First-principles data

When the reaction [C5H9O2]* + HfCl4 → Cl* + [C5H9O2]HfCl3 at a full inhibitor layer of pivalic acid (bound by tBuCOOH + NH2* → C5H9O2* + NH3; 3.4 per nm²) on amorphous Si3N4 film surface with NH2 and NH site densities of 4.3 and 4.3 nm⁻², respectively (cell footprint 1.16 nm², gas pressure set to 10 Pa) is calculated with transition-state theory on HSE06-D3(BJ)//r2SCAN+rVV10 (remark: not checked against measurements; from a constrained structure, not a true saddle; its edge-sharing tetrahedra may be unusually reactive; one patch of a glass that a learned potential made; the final products' energy is unknown; the slab has a lower form; with estimated vibrations), the log10 of the net rate per site in s⁻¹ at 150 °C, for this reaction in the absence of competing ones is -41.9, the log10 of the net rate per site in s⁻¹ at 250 °C, for this reaction in the absence of competing ones is -34.2 and the log10 of the net rate per site in s⁻¹ at 350 °C, for this reaction in the absence of competing ones is -29.0. We ran RPBE//rev-vdW-DF2 on the surface reaction CH3O_ads → CH3_ads + O_ads on Al3Sc(111), Al/Sc termination (remark: not checked against measurements) and found that its surface reaction energy ΔE, each adsorbate in its own cell is -1.25 eV. We ran PBEsol on Rh3LaSi2 [P6/mmm, hexagonal] (after r2SCAN structural relaxation) and found that its G/A (ballistic) across (0001) is 0.689 ×10¹⁵ S/m², its G/A (ballistic) across (10-10) is 0.241 ×10¹⁵ S/m², its G/A (ballistic) across (11-20) is 0.242 ×10¹⁵ S/m² and its G/A (ballistic) across (10-11) is 0.584 ×10¹⁵ S/m². When ClF3 on Ir(111) precovered with 0.25 ML O in fcc sites, (2×2) cell (coverage 0.98 per nm², reacted: split into Cl (on Ir) and 3 × F (on Ir), 3 Cl-F bonds opened) is calculated with r2SCAN+rVV10 (remark: not checked against measurements; other products may be lower), the adsorption energy of the reacted state relative to the gas-phase molecule (negative if exothermic) is -7.30 eV. We ran ωB97X-D3(BJ) on gaseous TiCpBr2⁻ (triplet, anion of: dibromo(cyclopentadienyl)titanium) and found that its zero-point energy is 2.329 eV. We ran PBEsol on r2SCAN geometries on Na at an W site in a-W2C (averaged over sites) (remark: not checked against measurements; a learned potential made the glass; only 2 sites gave a value; sites were chosen for an easy hop of the host's atom) and found that its dopant–vacancy pair binding energy, adjacent W vacancy, positive if attractive is -0.10 eV. When Co_Pt point defect in suspended monolayer 1T-PtS2 is calculated with r2SCAN+rVV10 (remark: such values missed their lab check), the trap level Et − Ev (+/0) is -0.35 eV, the trap depth Ec − Et (+/0) is 2.41 eV, the (+1/0) charge transition level relative to the vacuum level is -7.03 eV, the trap level Et − Ev (0/-) is 0.95 eV, the trap depth Ec − Et (0/-) is 1.11 eV and the (0/-1) charge transition level relative to the vacuum level is -5.73 eV. When the reaction O-Sn(NMe2)3* + H2O → O-Sn(NMe2)2(OH)* + HNMe2 (co-reactant's ligand exchange; following O-H* + Sn(NMe2)4 → O-Sn(NMe2)3* + HNMe2; the grafted Sn is bonded to one O and one OH of the surface) on hydroxylated rutile SnO2(110) with 4.7 on-top OH and 4.7 bridging OH per square nanometre (A = 1.29 nm² per surface cell) is calculated with HSE06-D3(BJ)//r2SCAN+rVV10 (remark: not checked against measurements; other bonds change too; sensitive to the slab's thickness), the reaction energy after desorption of the gaseous product, relative to the separated reactants is -0.86 eV. We ran HSE06-D3(BJ)//r2SCAN+rVV10 on a full inhibitor layer of butyltrihydroxysilane (bound by Si(nBu)(OH)3 + H* → SiC4H11O2* + H2O) on amorphous SiO2 with 4.1 OH per nm² (1.45 nm² cell, 2.8 molecules per nm²) (remark: r2SCAN+rVV10 missed its lab check on layers' densities and losses; one patch of a glass that a learned potential made; the slab has a lower form) and found that its layer-averaged reaction energy per molecule is -0.91 eV and its reaction energy for reinstating the most weakly bound molecule in the layer is -1.01 eV. We ran PBEsol + defect scattering theory on a Sb substitutional (SbAu) in Au (gold) [Fm-3m, cubic] and found that its dilute-limit defect resistivity per at.% is 6.51 μΩ cm per at.%. When F diffusing interstitially in TiSi2 (titanium disilicide) [Cmcm, orthorhombic] is calculated with r2SCAN+rVV10 on rescaled r2SCAN geometries (remark: not checked against measurements), the migration barrier for 3D diffusion without ZPE correction is 0.73 eV and the energy barrier to diffusion in 3D with zero-point vibrational energy from r2SCAN is 0.71 eV. When a Si dangling bond (backed by three Si, a model of the Pb1 centre) near the interface of SiO2 on a Si(001) substrate (0.6 Å into the Si from interface 2, total charge 0, reaction: Si-H + NH3 → Si-NH2 + H2) is calculated with HSE06 (remark: one path at one site in one model; an end point may not be fully relaxed; not checked against measurements), the E_final − [E(isolated neutral passivated site) + E(NH3, gas)] is 0.44 eV. When the ionizing collision of an electron with a free TeOF2 molecule producing TeF2 + O⁺ + 2e is calculated with PBE0-D3(BJ)//ωB97X-D3(BJ) (remark: not checked against measurements), the thermochemical threshold Eth(0 K) is 18.09 eV. We ran r2SCAN on off-center O on Mo's site in Mo (molybdenum) [Im-3m, cubic] and found that its point-defect relaxation volume from a 216-site supercell calculation is -3.1 Å³, its distance from the point-defect atom to the closest molybdenum atom is 2.03 angstrom, its O defect-atom offset from the site center, Δr is 1.30 angstrom and its net atomic charge of the O defect atom from Bader analysis is -1.20 e. When face-centered cubic rhodium metal is calculated with r2SCAN (remark: not checked against measurements), the combined area of the spin-up and spin-down Fermi surfaces is 94.8 Å⁻², the average Fermi velocity is 7.03 ×10⁵ m/s and the density of states at the Fermi level is 1.22 states/(eV atom). We ran RPBE//r2SCAN+rVV10 on an inhibitor layer of hexafluoroacetylacetone (enol) (bound by Hhfac → C5HO2F6* + ½ H2) on bare (0001) face of ruthenium (A = 1.57 nm² per cell) (remark: r2SCAN+rVV10 missed its lab check on layers' densities and losses) and found that its saturation coverage, until sites run out or further molecules gain over 2.0 eV less than the first is 2.5 molecules per nm². We ran r2SCAN on a Zn atom (neighbours O at 1.78, 1.79 and 2.34 Å; nearest metal In at 2.96 Å; 2.69 Å from the defect) at an O vacancy (charge +1; the missing O was bonded to 2 In and 1 Zn; nearest metals In at 2.0 Å, In at 2.5 Å, Zn at 2.7 Å, Ga at 3.3 Å and In at 3.6 Å) in amorphous InGaZnO4 with a low mass density of 4.75 g cm⁻³ (remark: a learned potential made the glass; this form is never the stable one in HSE06) and found that its integrated s spin density within the atom's PAW sphere is -0.007 electrons, its p-electron spin moment of the atom within its PAW sphere is 0.008 electrons and its d spin density integrated over the atom's PAW sphere is 0.027 electrons. We ran r2SCAN-D4/SMD//B3LYP-D4 on splitting of Si(CH3)3–OSiH3 (a cluster mimicking low-k organosilica) at the Si–O bond by H2SO4 under aqueous conditions (3 more waters included explicitly, 1 mol dm⁻³ etchant with its components already associated, proceeds directly with no adduct) (remark: this method missed its lab check) and found that its ΔG‡ at 25 °C (maximum rise in G from the reactants or any prior minimum) is 100.4 kJ mol⁻¹ and its log10 of the pseudo-first-order Eyring rate constant per bond in s⁻¹ at 25 °C and 1 mol/L preassociated etchant is -4.8. When the gas-phase dissociative ionization e⁻ + ReMe → Re⁺ + CH3 + 2 e⁻ is calculated with B2GP-PLYP-D3(BJ)//ωB97X-D3(BJ) (remark: not checked against measurements), the thermochemical threshold Eth(0 K) is 9.90 eV. We ran scalar-relativistic r2SCAN on a pair of neutral P and Re atoms in vacuum (lowest electronic state found, relative to the separated-atom limit) (remark: not checked against measurements) and found that its E_int at R = 0.6 Å is 863.0 eV, its E_int at R = 0.7 Å is 509.5 eV and its E_int at R = 0.8 Å is 313.2 eV. We ran LAK on zirconium carbosulfide MAX phase [P63/mmc, hexagonal] (after r2SCAN structural relaxation) and found that its G/A (ballistic) across (0001) is 0.168 ×10¹⁵ S/m², its G/A (ballistic) across (10-10) is 0.289 ×10¹⁵ S/m², its G/A (ballistic) across (11-20) is 0.287 ×10¹⁵ S/m² and its G/A (ballistic) across (10-11) is 0.286 ×10¹⁵ S/m². When the reaction [C2H5O]* + Ru(EtCp)2 → EtCp* + [C2H5O]Ru(EtCp) (Ru(EtCp)2 = bis(ethylcyclopentadienyl)ruthenium) at a full inhibitor layer of ethanol (bound by EtOH + OH* → C2H5O* + H2O; 5.9 per nm²) on amorphous HfO2 with 6.7 OH per 100 Å² of surface (A = 1.19 nm² per cell) is calculated with r2SCAN+rVV10 (remark: not checked against measurements; an inhibitor lifts off the surface, over an unknown barrier; from a constrained structure, not a true saddle; one patch of a glass that a learned potential made), the transition-state energy relative to the separated reactants is 4.09 eV and the ETS − EIS, with the adsorbed state as initial state (IS) is 4.87 eV. When 2H-MoSe2 (P63/mmc) with Re on 3.12% of the Mo sites (5.0×10²⁰ cm⁻³) (bulk layered crystal, periodic array of neutral dopants, at the undoped r2SCAN+rVV10 lattice, no spin-orbit coupling) is calculated with r2SCAN on r2SCAN+rVV10 geometries (remark: not checked against measurements), the energy of the conduction valley at 0.25 of the way from K to H relative to the band edge (undoped host) is 0.179 eV, the change on doping in the energy of the conduction valley at 0.25 of the way from K to H relative to the band edge is 0.016 eV, the depth of the valence valley at K below the valence band edge (undoped host) is 0.323 eV and the change on doping in the depth of the valence valley at K below the valence band edge is -0.004 eV. We ran r2SCAN+rVV10 on wurtzite-type GaN with zinc substituted on 6.25% and tungsten on 2.08% of the cation sites (unstressed, disorder represented by a single Ga44Zn3WN48 quasirandom cell) and found that its effective number of nearest neighbors of N is 3.9 and its average first-shell bond length of N is 1.946 angstrom. When the reaction Ti(N(CH3)2)4(g) + 1/2 [AlI3]2(g) + 3/2 H2(g) → TiAl(s) + 2 HN(CH3)2(g) + 2 CH3NCH2(g) + 3 HI(g) is calculated with r2SCAN+rVV10//rev-vdW-DF2 (remark: this method missed its lab check, putting depositions too far uphill), the ΔE_rxn (electronic) is 7.02 eV, the Gibbs free energy change at 200 °C for gaseous reactants and products each at 1 bar is 3.93 eV, the Gibbs free energy change at 300 °C for gaseous reactants and products each at 1 bar is 3.34 eV and the Gibbs free energy change at 400 °C for gaseous reactants and products each at 1 bar is 2.75 eV. We ran ωB97M-V//ωB97X-D3(BJ) on the gas-phase protolysis Ir(acac)(cod) + HCl → Ir(cod)Cl + Hacac (Hacac: acetylacetone (enol), acac: acetylacetonate, cod: 1,5-cyclooctadiene) and found that its Eckart κ(T) for the highest transition state at T = 100 °C is 1, its Eckart κ(T) for the highest transition state at T = 200 °C is 1, its Eckart κ(T) for the highest transition state at T = 300 °C is 1 and its Eckart κ(T) for the highest transition state at T = 400 °C is 1. When Ga on In's site in bixbyite In2O3 [Ia-3] (on the In site with 6 O neighbours at a mean 2.18 Å, net spin 1 μB at charge +1 and 0 μB at charge 0) is calculated with HSE06 (remark: such values missed their lab check), the effective phonon energy at charge +1, +1/0 configuration coordinate is 25 meV, the lattice relaxation energy in charge state 0, starting from the relaxed structure of charge state +1 is 1.19 eV, the Huang–Rhys S of the final charge state 0 after a vertical transition at the geometry of charge state +1 is 33, the effective phonon energy at charge 0, +1/0 configuration coordinate is 33 meV and the emission linewidth at 0 K for electron capture by the +1 charge state is 0.52 eV. We ran r2SCAN+rVV10//rev-vdW-DF2 on the reaction Ru(dmbd)(CO)3* → Ru(CO)3* + dmbd* on Ru/Si-terminated CsCl-type RuSi(110) (dmbd: 2,3-dimethylbutadiene) (remark: the same calculation in rev-vdW-DF2 missed its lab check; the path may rise further; only an estimate, as no saddle converged) and found that its energy barrier for the surface reaction from the adsorbed initial state is 0.54 eV and its ETS relative to the gas-phase reactant is -0.46 eV. When the reaction CoCp2 → Co(C5H5)* + C5H5* (CoCp2 = bis(cyclopentadienyl)cobalt) on bare Co(0001) (0.84 nm² cell) is calculated with optB88-vdW//r2SCAN+rVV10 (remark: not checked against measurements), the energy of the adsorbed products relative to the separated reactants is -2.78 eV. When the gas-phase reaction ZrCl2(NH2)2 → ZrCl(NH2)2 + Cl is calculated with a collision-limit estimate on ωB97M(2)//PBE0-D3(BJ) (remark: not checked against measurements), the upper bound on log10(k∞/s⁻¹) at 200 °C is -37.7, the upper bound on log10(k∞/s⁻¹) at 300 °C is -28.2 and the upper bound on log10(k∞/s⁻¹) at 400 °C is -21.6. We ran r2SCAN on Ta [Im-3m] (in tension along [111], other stresses relaxed) (remark: the structure may change to another form before the highest stress; past the first instability in r2SCAN) and found that its shortest Ta–Ta bond length at peak stress among bonds present in the unstrained crystal is 2.79 angstrom and its max. Ta-Ta interatomic distance at max. stress (zero-strain neighbor list) is 3.93 angstrom. We ran r2SCAN+rVV10 on a slab model of the tetragonal Hf0.5Zr0.5O2 (101) surface (P42/nmc, free-standing, 4 cation layers) (orientation given in the axes of a 3.6 × 3.6 × 5.2 Å cell, Hf planes alternating with Zr planes, both faces clean) (remark: not checked against measurements; the k-mesh can miss a band edge) and found that its ionization energy of the surface with the higher vacuum level is 7.15 eV, its ionization energy of the surface with the lower vacuum level is 7.13 eV, its higher-vacuum-level-side electron affinity is 2.76 eV, its electron affinity of the surface with the lower vacuum level is 2.74 eV and its calculated bandgap energy (counting any surface states) is 4.39 eV.